Computed values

[DFT-HSE06] Ca₅Se₂I₆ (No. 12): computed direct gap Eg,dir = 3.711 eV
[HSE06+D3(BJ)] C₄HN₅ (No. 14), (010)-plane biaxial strain: +0.8%: computed direct gap Eg,dir = 5.199 eV